Relaxed structures from a DFT study of the aqueous cleavage of the Si-O bond of Si(CH2NH2)(OH)2-OSiH3 (a cluster model of a low-k film or a silane's monolayer) by HF with H3O⁺; 3 further explicit waters, its parts already together

They can include metastable forms and fragments. Learned potentials proposed many of the starting structures.

An intermediate (1 C, 1 F, 19 H, 1 N, 7 O and 2 Si atoms, charge +1, singlet), relaxed in B3LYP-D4 in a continuum of water:
31
pbc="F F F"
N -1.527 -1.37 0.98
C -1.047 -1.036 -0.393
Si 0.808 -0.692 -0.529
O 0.328 0.077 -2.285
O 1.448 0.773 -0.066
O 1.759 -1.717 -1.399
Si 2.776 -2.976 -1.078
F 1.177 -1.382 0.972
O 1.256 1.71 2.498
O -1.359 1.063 2.334
O -2.295 2.478 0.152
O -0.971 2.298 -2.201
H -2.506 -1.68 0.969
H -1.473 -0.528 1.606
H -1.639 -0.18 -0.741
H -1.287 -1.885 -1.051
H 1.041 0.111 -2.943
H -3.213 2.188 0.033
H 3.316 -3.44 -2.377
H 3.895 -2.54 -0.207
H 2.045 -4.086 -0.422
H 1.782 1.16 3.098
H -0.411 1.312 2.507
H -0.971 -2.117 1.411
H 1.441 1.358 1.594
H -1.968 1.975 0.937
H -1.836 1.217 3.163
H 1.417 1.504 -0.699
H -1.431 2.36 -1.32
H -0.39 3.074 -2.244
H -0.167 0.972 -2.299

The reactants' complex (1 C, 1 F, 19 H, 1 N, 7 O and 2 Si atoms, charge +1, singlet), relaxed in B3LYP-D4 in a continuum of water:
31
pbc="F F F"
N -1 -1.597 1.277
C -0.815 -1.361 -0.185
Si 0.798 -0.54 -0.697
O 2.092 -1.519 -0.484
O 1.074 0.85 0.099
O 0.627 -0.292 -2.305
Si 1.273 -0.651 -3.791
F 1.737 -1.82 2.254
O 1.278 0.218 3.419
O -1.162 0.931 2.509
O -1.072 2.492 0.253
O -1.765 1.563 -2.226
H -1.83 -2.176 1.458
H -1.131 -0.695 1.794
H -1.662 -0.75 -0.53
H -0.885 -2.332 -0.697
H 2.281 -1.746 0.448
H -1.422 2.267 -0.646
H 0.427 0.016 -4.804
H 2.663 -0.143 -3.868
H 1.263 -2.118 -3.997
H 1.566 -0.918 2.76
H 0.401 0.567 3.103
H -0.19 -2.075 1.702
H 1.932 0.904 3.207
H -1.235 1.571 1.762
H -1.857 1.163 3.143
H 0.349 1.522 0.179
H -0.92 3.45 0.256
H -1.809 2.224 -2.935
H -1.006 0.998 -2.461
